Simulation summary

Q: What does PET-MAD-S 1.6 (machine-learned potential) give for rhombohedral magnesium oxide (MgO) [R-3m]?
A: The orientation-averaged phonon thermal conductivity at 300 K is 18.33 W m-1 K-1, the lattice thermal conductivity perpendicular to the c axis at 300 K is 21.51 W m-1 K-1, the lattice contribution to the c-axis thermal conductivity at 300 K is 11.96 W m-1 K-1 and the Tr(κL)/3 at 300 K with zero isotopic mass variance is 19.92 W m-1 K-1.
In the lab, MgO (Fm-3m) shows a thermal conductivity of 37.7 W/(m K) (298 K). In the lab, MgO (cubic, Fm-3m) shows a thermal conductivity of 37.7 W/(m K) (311 K). In the lab, MgO (magnesia, Fm-3m) shows a thermal conductivity of 37 W/(m K) (298 K).

Task: estimate the PET-MAD-S 1.6 (machine-learned potential) result for CuAu-ordered Ga0.5Al0.5As [P-4m2].
Answer: orientation-averaged phonon thermal conductivity at 300 K 40.14 W m-1 K-1, lattice thermal conductivity perpendicular to the c axis at 300 K 41.71 W m-1 K-1, lattice contribution to the c-axis thermal conductivity at 300 K 37.00 W m-1 K-1 and Tr(κL)/3 at 300 K with zero isotopic mass variance 40.88 W m-1 K-1
Experiment gives Ga0.5Al0.5As (alloy, F-43m) a thermal conductivity of 11 W/(m K) (alloy).

Q: What does r²SCAN give for rock-salt MgSe [Fm-3m] (at 1.5 GPa)?
A: The orientation-averaged phonon thermal conductivity at 300 K is 14.26 W m-1 K-1 and the Tr(κL)/3 at 300 K with zero isotopic mass variance is 14.79 W m-1 K-1.

Task: estimate the PET-OMAD-S (machine-learned potential) result for monoclinic gallium oxide.
Answer: orientation-averaged phonon thermal conductivity at 300 K 15.56 W m-1 K-1 and Tr(κL)/3 at 300 K with zero isotopic mass variance 15.71 W m-1 K-1
When it is measured, the thermal conductivity is 21 W/(m K) (β).

Task: estimate the r²SCAN result for tetragonal YBiV2O8 [I-4m2].
Answer: orientation-averaged phonon thermal conductivity at 300 K 3.620 W m-1 K-1, lattice thermal conductivity perpendicular to the c axis at 300 K 3.231 W m-1 K-1, lattice contribution to the c-axis thermal conductivity at 300 K 4.401 W m-1 K-1 and Tr(κL)/3 at 300 K with zero isotopic mass variance 3.622 W m-1 K-1

Task: estimate the PET-OMAD-S (machine-learned potential) result for tetragonal Mg2ZnN2 [I4/mmm].
Answer: orientation-averaged phonon thermal conductivity at 300 K 13.35 W m-1 K-1, lattice thermal conductivity perpendicular to the c axis at 300 K 13.04 W m-1 K-1, lattice contribution to the c-axis thermal conductivity at 300 K 13.98 W m-1 K-1 and Tr(κL)/3 at 300 K with zero isotopic mass variance 14.12 W m-1 K-1

Q: What does PET-MAD-S 1.6 (machine-learned potential) give for wurtzite AlP [P63mc]?
A: The orientation-averaged phonon thermal conductivity at 300 K is 113.8 W m-1 K-1, the lattice thermal conductivity perpendicular to the c axis at 300 K is 115.8 W m-1 K-1, the lattice contribution to the c-axis thermal conductivity at 300 K is 110.0 W m-1 K-1 and the Tr(κL)/3 at 300 K with zero isotopic mass variance is 113.8 W m-1 K-1.
As measured, AlP (F-43m) has a thermal conductivity of 0.9 W/(cm K), or 90 W/(m K) (300 K). As measured, AlP (zincblende, F-43m) has a thermal conductivity of 0.9 W/(cm K), or 90 W/(m K) and a thermal conductivity of 90 W/(m K) (298 K).

Q: What does r²SCAN give for hawleyite (cadmium sulfide)?
A: The orientation-averaged phonon thermal conductivity at 300 K is 15.80 W m-1 K-1 and the Tr(κL)/3 at 300 K with zero isotopic mass variance is 16.69 W m-1 K-1.
When CdS (P63mc) is measured, the thermal conductivity is 20 W/(m K) (300 K, approximate).

Q: What does rev-vdW-DF2 give for rhombohedral AsSeBr [R3m] (remark: doubtful)?
A: The orientation-averaged phonon thermal conductivity at 300 K is 3.385 W m-1 K-1, the lattice thermal conductivity perpendicular to the c axis at 300 K is 4.611 W m-1 K-1, the lattice contribution to the c-axis thermal conductivity at 300 K is 0.934 W m-1 K-1 and the Tr(κL)/3 at 300 K with zero isotopic mass variance is 3.406 W m-1 K-1.

Q: What does PET-MAD-S 1.6 (machine-learned potential) give for tetragonal ordered Ge0.25Si0.75 [P-4m2] (at 0.5 gigapascals)?
A: The orientation-averaged phonon thermal conductivity at 300 K is 86.09 W m-1 K-1, the lattice thermal conductivity perpendicular to the c axis at 300 K is 92.16 W m-1 K-1, the lattice contribution to the c-axis thermal conductivity at 300 K is 73.94 W m-1 K-1 and the Tr(κL)/3 at 300 K with zero isotopic mass variance is 96.15 W m-1 K-1.
In the lab, Ge0.25Si0.75 (alloy, amorphous) shows a thermal conductivity of 0.76 W/(m K) (film, differential 3-omega), a thermal conductivity of 0.76 W/(m K) (298 K, cross-plane, sputtered film) and a thermal conductivity of 0.76 W/(m K) (298 K, sputtered film, out-of-plane).

Q: What does PET-OMat-S+D3(BJ) (machine-learned potential) give for CdZn5O6 [P3m1]?
A: The orientation-averaged phonon thermal conductivity at 300 K is 13.74 W m-1 K-1, the lattice thermal conductivity perpendicular to the c axis at 300 K is 16.78 W m-1 K-1, the lattice contribution to the c-axis thermal conductivity at 300 K is 7.652 W m-1 K-1 and the Tr(κL)/3 at 300 K with zero isotopic mass variance is 14.79 W m-1 K-1.

Q: What does PET-OMAD-S (machine-learned potential) give for Mg6ZnO7 [I4/mmm] (+0.8% biaxial strain in the (110) plane)?
A: The orientation-averaged phonon thermal conductivity at 300 K is 16.86 W m-1 K-1, the lattice thermal conductivity perpendicular to the c axis at 300 K is 20.23 W m-1 K-1 and the Tr(κL)/3 at 300 K with zero isotopic mass variance is 17.72 W m-1 K-1.

Q: What does PBEsol give for zincblende boron arsenide?
A: The orientation-averaged phonon thermal conductivity at 300 K is 1222 W m-1 K-1 and the Tr(κL)/3 at 300 K with zero isotopic mass variance is 1411 W m-1 K-1.
In experiments on it, the thermal conductivity is 1140 W/(m K) (zincblende).

Q: What does PET-MAD-S 1.6 (machine-learned potential) give for MgAl2O4 spinel [Fd-3m]?
A: The orientation-averaged phonon thermal conductivity at 300 K is 33.96 W m-1 K-1 and the Tr(κL)/3 at 300 K with zero isotopic mass variance is 34.45 W m-1 K-1.
Experimentally, MgAl2O4 (Fd-3m) has a thermal conductivity of 0.15 W/(cm K) (spinel, single crystal, 298 K).

Task: estimate the PBEsol result for orthorhombic ScGaAlN3 [Imm2] (uniaxial [010] strain of -0.75%) (remark: doubtful).
Answer: orientation-averaged phonon thermal conductivity at 300 K 8.312 W m-1 K-1 and Tr(κL)/3 at 300 K with zero isotopic mass variance 8.329 W m-1 K-1

Task: estimate the PET-OMAD-S (machine-learned potential) result for tetragonal YZnPO [P4/nmm].
Answer: orientation-averaged phonon thermal conductivity at 300 K 6.498 W m-1 K-1, lattice thermal conductivity perpendicular to the c axis at 300 K 8.330 W m-1 K-1, lattice contribution to the c-axis thermal conductivity at 300 K 2.834 W m-1 K-1 and Tr(κL)/3 at 300 K with zero isotopic mass variance 6.573 W m-1 K-1